First-principles data

## Ta6Co7 mu phase
HSE06 results
electronic DOS in a window of about ±0.4 eV centered on the Fermi energy: 0.597 states/eV per atom